We ran HISS on the potassium-carbon pair (K(i)–C(O)) in quartz (SiO2) (P3221, #154) (net spin 1 μB at charge +2 and 2 μB at charge +1, in a metastable form at charge +1) (remark: it has rearranged away from the named sites; a lower electronic state was found; one vibration describes it poorly; such values missed their lab check) and found that its HR factor, q = +2, starting at the q = +1 geometry is 47, its effective vibrational quantum ħΩ at charge +2 along the generalized coordinate Q between charge states +2 and +1 is 48 meV, its HR factor, q = +1, starting at the q = +2 geometry is 240 and its effective vibrational quantum ħΩ at charge +1 along the generalized coordinate Q between charge states +2 and +1 is 20 meV.
When rhodium on the germanium site in quartz-type GeO2 is calculated with r2SCAN meta-GGA, the QTAIM charge of the Rh atom with the defect in the +2 charge state is 1.93 e, the QTAIM charge of the Rh atom with the defect in the +1 charge state is 1.78 e, the QTAIM charge of the Rh atom with the defect in the 0 charge state is 1.62 e and the QTAIM charge of the Rh atom with the defect in the -3 charge state is 1.06 e.
We ran rev-vdW-DF2 on CH3 adsorbed on Si-terminated IrSi(011) (axes b < a < c) precovered with 4.4 PF3 per nm² (1.57 nm² cell) and found that its shortest C-Si distance (adsorbate C, surface Si) is 1.89 Å and its length of the longest C-H bond within the adsorbed species is 1.10 Å.
When niobium on the silicon site in 4H-SiC (P63mc, #186) (4H polytype, quasi-cubic (k) Si site, neutral, 1 unpaired electron, 1e20 defects/cm³, averaged over directions) is calculated with r²SCAN + T-matrix and Boltzmann transport (remark: this method missed its lab check; leaves out scattering by the defect's spin or reorientation; rough, as its electronic state depends on the k-points; the force constants are rough), the lattice thermal conductivity κL at 200 K is 232 W/mK, the lattice thermal conductivity κL at 400 K is 118 W/mK and the lattice thermal conductivity κL at 600 K is 83.6 W/mK.
When HCOOH adsorbed on CO-precovered Ru(10-15) with 8.9 CO per nm² (1.35 nm² cell) is calculated with r²SCAN+rVV10//rev-vdW-DF2 (remark: the same calculation in rev-vdW-DF2 missed its lab check on clean surfaces; the layer rearranges into a higher form than its reference, and a lower one may exist; the search may have missed a lower arrangement of the layer), the ΔE_ads (negative for stable adsorption) is -1.25 eV.
We ran LAK on r²SCAN geometries on 3C-SiC (F-43m) with Tl on 6.25% of the C sites (3.0×10²¹ cm⁻³) (periodic array of neutral dopants, at the undoped r2SCAN lattice, no spin-orbit coupling) (remark: not checked against measurements; its carriers are neither clearly free nor bound; the valence band edge is ill-defined) and found that its theoretical centre of gravity of the lowest minority-spin impurity band in the gap above the valence-band edge is 1.45 eV, its theoretical bottom of the lowest minority-spin impurity band in the gap, above the valence band edge is 1.04 eV, its theoretical upper band edge of the lowest minority-channel dopant band within the bandgap, referenced to the VBM is 2.00 eV, its filling of the lowest minority-spin dopant-induced band in the energy gap is 99 %, its fraction on Tl of the lowest minority-spin impurity band in the gap is 27 % and its weight of the lowest minority-spin in-gap impurity band on the atoms neighboring Tl is 28 %.
We ran rev-vdW-DF2 on CH2F2 on Rh(100) (remark: this method missed its lab check on binding energies) and found that its Gibbs adsorption energy within the harmonic approximation at 200 °C and 10 Pa is 0.83 eV, its Gibbs adsorption energy within the harmonic approximation at 300 °C and 10 Pa is 1.03 eV and its Gibbs adsorption energy within the harmonic approximation at 400 °C and 10 Pa is 1.23 eV.
We ran r²SCAN+rVV10 on the etch step (*Si)(*SiH)Si(OH)2 + HF(g) → (*Si)SiF(OH)2 + *SiH2 (HF breaking the Si-Si chain bond; once the site has reacted with 1 H2O) on (110)-oriented silicon in which every top surface atom carries one H atom (1.25 nm² cell) (remark: this method missed its lab check on barriers) and found that its activation barrier relative to the adsorbed reactants is 1.60 eV, its transition-state energy relative to the separated reactants is 1.03 eV and its reverse activation energy is 1.67 eV.
When the reaction La-O + HBr → La-Br + H-O of one molecule with one La-O bond in glassy La2O3 (at one 2.48 Å bond picked as typical, with the attacked La bonded to 7 O, and the leaving O to 4 La at angles of 93°, 98° and 103° to the bond) is calculated with r²SCAN on r²SCAN+rVV10 geometries (remark: the same calculation in r2SCAN+rVV10 missed its lab check on reaction energies; a learned potential made the glass; other bonds change too; the search is unsure in glasses with a metal; the molecule falls apart with no barrier; the attacked bond doesn't fully break; includes a lasting rearrangement of the glass), the reaction energy ΔE referenced to the isolated molecule and the bare glass, negative if favorable is -0.71 eV.
When an O atom (of a hydroxyl; neighbours Ga at 1.89 Å (which has 5 O), Zn at 1.95 Å (4 O); H at 0.968 Å; 0.97 Å from the defect) at interstitial H (charge +1; as a hydroxyl; nearest metals Zn at 2.4 Å, Ga at 2.4 Å, Ga at 2.6 Å, Zn at 2.6 Å and Ga at 2.8 Å) in amorphous Ga-Zn oxide (Ga:Zn = 2:1) is calculated with LAK ΔSCF on r²SCAN geometries (remark: a learned potential made the glass; includes a lasting rearrangement of the glass; without the cell's charged background, about 0.2 eV higher per unit of positive charge), the O 1s binding energy relative to the average for oxygen in the defect-free film is 1.06 eV.
When Ba on Hf's site next to C on O's site in monoclinic HfO2 (P21/c) (charge +1, spin 1/2, on the O site with 3 Hf at a mean 2.08 Å, about C1 symmetry, nucleus: Ba with 8 O at 2.37 to 3.33 Å, part of the defect, 3.08 Å from the atom with the most spin) is calculated with PBEsol on HSE06 geometries (remark: this charge is never the stable one; the isotropic part lacks core polarization), the isotropic ¹³⁷Ba hyperfine coupling a is 13.0 MHz and the anisotropic ¹³⁷Ba hyperfine parameter b (A∥ = a + 2b) is 6.17 MHz.
We ran r²SCAN+rVV10 on co-substituted layered hexagonal AlN (no buckling allowed) with Ti at a cation fraction of 8.33% and C at an anion fraction of 8.33% (stress-free, one quasi-random Al44Ti4C4N44 cell) (remark: not checked against measurements) and found that its unit-cell parameter a is 3.316 Å and its lattice constant c is 4.169 Å.
When gaseous HfCpMe2 (name: (cyclopentadienyl)dimethylhafnium) is calculated with G0W0@ωB97X-D3(BJ)//ωB97X-D3(BJ) (remark: not checked against measurements), the vertical ionization energy from occupied level 1 (counted from the HOMO, degenerate levels as one) is 6.1 eV, the vertical ionization energy from occupied level 2 (counted from the HOMO, degenerate levels as one) is 8.8 eV, the vertical ionization energy from occupied level 3 (counted from the HOMO, degenerate levels as one) is 9.4 eV, the vertical ionization energy from occupied level 4 (counted from the HOMO, degenerate levels as one) is 9.7 eV, the vertical ionization energy from occupied level 5 (counted from the HOMO, degenerate levels as one) is 13.1 eV and the vertical ionization energy from occupied level 6 (counted from the HOMO, degenerate levels as one) is 13.4 eV.
We ran rev-vdW-DF2 on the reaction Ti(CH3CH(CH3)O)2* → Ti(CH3CH(CH3)O)(CH3C(CH3)O)* + H* on Si/Ti-terminated C54-TiSi2(131) (axes a < b < c) (remark: this method missed its lab check; the barrier may be too low, as DFT didn't follow the whole path) and found that its Ea from the adsorbed reactant is 0.91 eV.
When cubic SrTiO3 (Pm-3m) with Ta on 3.7% of the Ti sites (6.2×10²⁰ cm⁻³) (periodic array of neutral dopants, at the undoped r2SCAN lattice, no spin-orbit coupling) is calculated with LAK on r²SCAN geometries (remark: not checked against measurements; forms that distort the whole host were lower), the band velocity at EF normalised to the undoped value after correction for band folding by the dopant array is 1.01, the spectral weight of the unfolded band at the Fermi surface is 99 %, the projection of the band onto Ta atoms at the Fermi surface is 1.8 % and the percentage contribution of the replaced atom to the undoped band at the Fermi level is 3.6 %.
We ran RPBE-D3//r²SCAN+rVV10 on CF3 adsorbed on hydroxylated anatase TiO2(001), with 4.7 terminal OH per nm² (coverage 0.78 per nm², reacted: split into COF2 (with O from the surface, unbound) and F (on Ti), 1 C-F bond opened) (remark: not checked against measurements; electrons probably enter the slab's conduction band, so it's sensitive to the cell and method; the real surface's reconstruction is left out; other products may be lower) and found that its energy of reactive adsorption from the gas phase, negative for exothermic adsorption is -2.27 eV.